Simulation summary

According to binary-encounter-Bethe (BEB) theory on Hartree-Fock orbitals with an ωB97M-V threshold, gaseous [LiBr]2 (name: lithium bromide dimer) (remark: not checked against measurements) has a total ionization cross section at an incident electron energy of 10 eV of 0.00583 Å², a total ionization cross section at an incident electron energy of 12 eV of 1.01 Å², a total ionization cross section at an incident electron energy of 15 eV of 3.59 Å², a total ionization cross section at an incident electron energy of 20 eV of 6.79 Å², a total ionization cross section at an incident electron energy of 30 eV of 10.1 Å² and a total ionization cross section at an incident electron energy of 50 eV of 11.9 Å².
According to binary-encounter-Bethe (BEB) theory on Hartree-Fock orbitals with an ωB97M-V threshold, gaseous VI4 (name: vanadium tetraiodide) (remark: not checked against measurements; its ionization threshold is unsure; Hartree-Fock's electronic state may differ from DFT's) has a total ionization cross section at an incident electron energy of 10 eV of 0.406 Å², a total ionization cross section at an incident electron energy of 12 eV of 2.08 Å², a total ionization cross section at an incident electron energy of 15 eV of 6.61 Å², a total ionization cross section at an incident electron energy of 20 eV of 12.6 Å², a total ionization cross section at an incident electron energy of 30 eV of 19.1 Å² and a total ionization cross section at an incident electron energy of 50 eV of 22.8 Å².
At the binary-encounter-Bethe (BEB) theory on Hartree-Fock orbitals with an ωB97M-V threshold level, gaseous Ge(SiMe3)Cl3 (name: trichloro(trimethylsilyl)germane) (remark: not checked against measurements) shows a total ionization cross section at an incident electron energy of 10 eV of 0.0163 Å², a total ionization cross section at an incident electron energy of 12 eV of 0.353 Å², a total ionization cross section at an incident electron energy of 15 eV of 2.42 Å², a total ionization cross section at an incident electron energy of 20 eV of 8.02 Å², a total ionization cross section at an incident electron energy of 30 eV of 15.9 Å² and a total ionization cross section at an incident electron energy of 50 eV of 22.2 Å².
At the binary-encounter-Bethe (BEB) theory on Hartree-Fock orbitals with an ωB97M-V threshold level, gaseous AsH2Et (name: ethylarsine) (remark: not checked against measurements) shows a total ionization cross section at an incident electron energy of 10 eV of 0.132 Å², a total ionization cross section at an incident electron energy of 12 eV of 0.572 Å², a total ionization cross section at an incident electron energy of 15 eV of 1.76 Å², a total ionization cross section at an incident electron energy of 20 eV of 4.19 Å², a total ionization cross section at an incident electron energy of 30 eV of 7.51 Å² and a total ionization cross section at an incident electron energy of 50 eV of 9.95 Å².
According to binary-encounter-Bethe (BEB) theory on Hartree-Fock orbitals with an ωB97M-V threshold, gaseous SeMe(SMe) (name: (methanethiolato)(methyl)selenium) (remark: not checked against measurements) has a total ionization cross section at an incident electron energy of 10 eV of 0.455 Å², a total ionization cross section at an incident electron energy of 12 eV of 1.40 Å², a total ionization cross section at an incident electron energy of 15 eV of 3.12 Å², a total ionization cross section at an incident electron energy of 20 eV of 6.25 Å², a total ionization cross section at an incident electron energy of 30 eV of 10.4 Å² and a total ionization cross section at an incident electron energy of 50 eV of 13.5 Å².
At the binary-encounter-Bethe (BEB) theory on Hartree-Fock orbitals with an ωB97M-V threshold level, gaseous GeH2(AsH3) (name: (arsine)dihydridogermanium) (remark: not checked against measurements) shows a total ionization cross section at an incident electron energy of 10 eV of 0.613 Å², a total ionization cross section at an incident electron energy of 12 eV of 1.47 Å², a total ionization cross section at an incident electron energy of 15 eV of 3.09 Å², a total ionization cross section at an incident electron energy of 20 eV of 5.66 Å², a total ionization cross section at an incident electron energy of 30 eV of 8.64 Å² and a total ionization cross section at an incident electron energy of 50 eV of 10.2 Å².
According to binary-encounter-Bethe (BEB) theory on Hartree-Fock orbitals with an ωB97M-V threshold, gaseous RhBr4 (name: rhodium tetrabromide) (remark: not checked against measurements; its ionization threshold is unsure; Hartree-Fock's electronic state may differ from DFT's) has a total ionization cross section at an incident electron energy of 10 eV of 0.0233 Å², a total ionization cross section at an incident electron energy of 12 eV of 0.478 Å², a total ionization cross section at an incident electron energy of 15 eV of 3.13 Å², a total ionization cross section at an incident electron energy of 20 eV of 7.83 Å², a total ionization cross section at an incident electron energy of 30 eV of 13.7 Å² and a total ionization cross section at an incident electron energy of 50 eV of 18.1 Å².
At the binary-encounter-Bethe (BEB) theory on Hartree-Fock orbitals with an ωB97M-V threshold level, gaseous CoH(CO) (name: carbonylhydridocobalt) (remark: not checked against measurements; Hartree-Fock's electronic state may differ from DFT's) shows a total ionization cross section at an incident electron energy of 10 eV of 0.159 Å², a total ionization cross section at an incident electron energy of 12 eV of 0.637 Å², a total ionization cross section at an incident electron energy of 15 eV of 1.35 Å², a total ionization cross section at an incident electron energy of 20 eV of 2.47 Å², a total ionization cross section at an incident electron energy of 30 eV of 4.30 Å² and a total ionization cross section at an incident electron energy of 50 eV of 5.89 Å².
According to binary-encounter-Bethe (BEB) theory on Hartree-Fock orbitals with an ωB97M-V threshold, gaseous WHF2 (name: difluorohydridotungsten) (remark: not checked against measurements; Hartree-Fock's electronic state may differ from DFT's; a ground state's spin is unsure) has a total ionization cross section at an incident electron energy of 10 eV of 0.0760 Å², a total ionization cross section at an incident electron energy of 12 eV of 0.284 Å², a total ionization cross section at an incident electron energy of 15 eV of 0.848 Å², a total ionization cross section at an incident electron energy of 20 eV of 2.02 Å², a total ionization cross section at an incident electron energy of 30 eV of 4.14 Å² and a total ionization cross section at an incident electron energy of 50 eV of 5.99 Å².
At the binary-encounter-Bethe (BEB) theory on Hartree-Fock orbitals with an ωB97M-V threshold level, gaseous SnMeF2 (name: difluoro(methyl)tin) (remark: not checked against measurements) shows a total ionization cross section at an incident electron energy of 10 eV of 0.0592 Å², a total ionization cross section at an incident electron energy of 12 eV of 0.245 Å², a total ionization cross section at an incident electron energy of 15 eV of 0.621 Å², a total ionization cross section at an incident electron energy of 20 eV of 1.95 Å², a total ionization cross section at an incident electron energy of 30 eV of 4.46 Å² and a total ionization cross section at an incident electron energy of 50 eV of 6.81 Å².
At the binary-encounter-Bethe (BEB) theory on Hartree-Fock orbitals with an ωB97M-V threshold level, gaseous GaHI2 (name: hydridodiiodogallium) (remark: not checked against measurements) shows a total ionization cross section at an incident electron energy of 10 eV of 0.0940 Å², a total ionization cross section at an incident electron energy of 12 eV of 1.31 Å², a total ionization cross section at an incident electron energy of 15 eV of 3.97 Å², a total ionization cross section at an incident electron energy of 20 eV of 7.49 Å², a total ionization cross section at an incident electron energy of 30 eV of 11.3 Å² and a total ionization cross section at an incident electron energy of 50 eV of 13.4 Å².
According to binary-encounter-Bethe (BEB) theory on Hartree-Fock orbitals with an ωB97M-V threshold, gaseous SbMe2(NHMe) (name: dimethyl(methylamido)antimony) (remark: not checked against measurements) has a total ionization cross section at an incident electron energy of 10 eV of 0.502 Å², a total ionization cross section at an incident electron energy of 12 eV of 1.36 Å², a total ionization cross section at an incident electron energy of 15 eV of 2.91 Å², a total ionization cross section at an incident electron energy of 20 eV of 6.45 Å², a total ionization cross section at an incident electron energy of 30 eV of 11.4 Å² and a total ionization cross section at an incident electron energy of 50 eV of 15.2 Å².
At the binary-encounter-Bethe (BEB) theory on Hartree-Fock orbitals with an ωB97M-V threshold level, gaseous TeH(OEt) (name: ethoxohydridotellurium) (remark: not checked against measurements) shows a total ionization cross section at an incident electron energy of 10 eV of 0.432 Å², a total ionization cross section at an incident electron energy of 12 eV of 1.04 Å², a total ionization cross section at an incident electron energy of 15 eV of 2.35 Å², a total ionization cross section at an incident electron energy of 20 eV of 4.92 Å², a total ionization cross section at an incident electron energy of 30 eV of 8.58 Å² and a total ionization cross section at an incident electron energy of 50 eV of 11.4 Å².
At the binary-encounter-Bethe (BEB) theory on Hartree-Fock orbitals with an ωB97M-V threshold level, gaseous InMe3(OH2) (name: aquatrimethylindium) (remark: not checked against measurements) shows a total ionization cross section at an incident electron energy of 10 eV of 0.487 Å², a total ionization cross section at an incident electron energy of 12 eV of 1.23 Å², a total ionization cross section at an incident electron energy of 15 eV of 2.69 Å², a total ionization cross section at an incident electron energy of 20 eV of 6.16 Å², a total ionization cross section at an incident electron energy of 30 eV of 11.0 Å² and a total ionization cross section at an incident electron energy of 50 eV of 15.1 Å².
At the binary-encounter-Bethe (BEB) theory on Hartree-Fock orbitals with an ωB97M-V threshold level, gaseous SiFCl2 (name: dichlorofluorosilyl radical) (remark: not checked against measurements) shows a total ionization cross section at an incident electron energy of 10 eV of 0.0556 Å², a total ionization cross section at an incident electron energy of 12 eV of 0.245 Å², a total ionization cross section at an incident electron energy of 15 eV of 0.897 Å², a total ionization cross section at an incident electron energy of 20 eV of 2.91 Å², a total ionization cross section at an incident electron energy of 30 eV of 5.97 Å² and a total ionization cross section at an incident electron energy of 50 eV of 8.60 Å².
According to binary-encounter-Bethe (BEB) theory on Hartree-Fock orbitals with an ωB97M-V threshold, gaseous Ni(acac)2 (name: bis(acetylacetonato)nickel) (remark: not checked against measurements; its ionization threshold is unsure; Hartree-Fock's electronic state may differ from DFT's; a ground state's spin is unsure; spin-contaminated) has a total ionization cross section at an incident electron energy of 10 eV of 0.498 Å², a total ionization cross section at an incident electron energy of 12 eV of 1.25 Å², a total ionization cross section at an incident electron energy of 15 eV of 2.98 Å², a total ionization cross section at an incident electron energy of 20 eV of 8.16 Å², a total ionization cross section at an incident electron energy of 30 eV of 17.0 Å² and a total ionization cross section at an incident electron energy of 50 eV of 25.7 Å².
According to binary-encounter-Bethe (BEB) theory on Hartree-Fock orbitals with an ωB97M-V threshold, gaseous B(SH)3 (name: tris(sulfanyl)borane) (remark: not checked against measurements) has a total ionization cross section at an incident electron energy of 10 eV of 0.0657 Å², a total ionization cross section at an incident electron energy of 12 eV of 0.817 Å², a total ionization cross section at an incident electron energy of 15 eV of 2.65 Å², a total ionization cross section at an incident electron energy of 20 eV of 5.90 Å², a total ionization cross section at an incident electron energy of 30 eV of 10.0 Å² and a total ionization cross section at an incident electron energy of 50 eV of 13.0 Å².
At the binary-encounter-Bethe (BEB) theory on Hartree-Fock orbitals with an ωB97M-V threshold level, gaseous GaMe(NCO) (name: (isocyanato)(methyl)gallium) (remark: not checked against measurements) shows a total ionization cross section at an incident electron energy of 10 eV of 0.241 Å², a total ionization cross section at an incident electron energy of 12 eV of 0.501 Å², a total ionization cross section at an incident electron energy of 15 eV of 1.34 Å², a total ionization cross section at an incident electron energy of 20 eV of 3.23 Å², a total ionization cross section at an incident electron energy of 30 eV of 6.27 Å² and a total ionization cross section at an incident electron energy of 50 eV of 9.01 Å².
According to binary-encounter-Bethe (BEB) theory on Hartree-Fock orbitals with an ωB97M-V threshold, gaseous InMe3(py) (name: trimethyl(pyridine)indium) (remark: not checked against measurements) has a total ionization cross section at an incident electron energy of 10 eV of 0.541 Å², a total ionization cross section at an incident electron energy of 12 eV of 1.62 Å², a total ionization cross section at an incident electron energy of 15 eV of 4.07 Å², a total ionization cross section at an incident electron energy of 20 eV of 9.30 Å², a total ionization cross section at an incident electron energy of 30 eV of 17.0 Å² and a total ionization cross section at an incident electron energy of 50 eV of 23.7 Å².
According to binary-encounter-Bethe (BEB) theory on Hartree-Fock orbitals with an ωB97M-V threshold, gaseous Co(OAc)2 (name: bis(acetato)cobalt) (remark: not checked against measurements; its ionization threshold is unsure; Hartree-Fock's electronic state may differ from DFT's) has a total ionization cross section at an incident electron energy of 10 eV of 0.0312 Å², a total ionization cross section at an incident electron energy of 12 eV of 0.278 Å², a total ionization cross section at an incident electron energy of 15 eV of 1.04 Å², a total ionization cross section at an incident electron energy of 20 eV of 3.69 Å², a total ionization cross section at an incident electron energy of 30 eV of 8.74 Å² and a total ionization cross section at an incident electron energy of 50 eV of 13.8 Å².
At the binary-encounter-Bethe (BEB) theory on Hartree-Fock orbitals with an ωB97M-V threshold level, gaseous Ge(vinyl)2 (name: divinylgermanium) (remark: not checked against measurements) shows a total ionization cross section at an incident electron energy of 10 eV of 0.489 Å², a total ionization cross section at an incident electron energy of 12 eV of 1.56 Å², a total ionization cross section at an incident electron energy of 15 eV of 3.36 Å², a total ionization cross section at an incident electron energy of 20 eV of 6.27 Å², a total ionization cross section at an incident electron energy of 30 eV of 10.3 Å² and a total ionization cross section at an incident electron energy of 50 eV of 13.3 Å².
According to binary-encounter-Bethe (BEB) theory on Hartree-Fock orbitals with an ωB97M-V threshold, gaseous CClBr2I (name: dibromochloroiodomethane) (remark: not checked against measurements) has a total ionization cross section at an incident electron energy of 10 eV of 0.0704 Å², a total ionization cross section at an incident electron energy of 12 eV of 0.897 Å², a total ionization cross section at an incident electron energy of 15 eV of 3.57 Å², a total ionization cross section at an incident electron energy of 20 eV of 7.84 Å², a total ionization cross section at an incident electron energy of 30 eV of 13.1 Å² and a total ionization cross section at an incident electron energy of 50 eV of 16.8 Å².
At the binary-encounter-Bethe (BEB) theory on Hartree-Fock orbitals with an ωB97M-V threshold level, gaseous MoCl5(SMe2) (name: pentachloro(dimethyl sulfide)molybdenum) (remark: not checked against measurements; its ionization threshold is unsure; Hartree-Fock's electronic state may differ from DFT's) shows a total ionization cross section at an incident electron energy of 10 eV of 0.205 Å², a total ionization cross section at an incident electron energy of 12 eV of 0.694 Å², a total ionization cross section at an incident electron energy of 15 eV of 3.43 Å², a total ionization cross section at an incident electron energy of 20 eV of 10.0 Å², a total ionization cross section at an incident electron energy of 30 eV of 19.2 Å² and a total ionization cross section at an incident electron energy of 50 eV of 26.6 Å².
According to binary-encounter-Bethe (BEB) theory on Hartree-Fock orbitals with an ωB97M-V threshold, gaseous BH2(CO) (name: carbonyldihydridoboron) (remark: not checked against measurements) has a total ionization cross section at an incident electron energy of 10 eV of 0.0925 Å², a total ionization cross section at an incident electron energy of 12 eV of 0.265 Å², a total ionization cross section at an incident electron energy of 15 eV of 0.555 Å², a total ionization cross section at an incident electron energy of 20 eV of 1.47 Å², a total ionization cross section at an incident electron energy of 30 eV of 3.18 Å² and a total ionization cross section at an incident electron energy of 50 eV of 4.70 Å².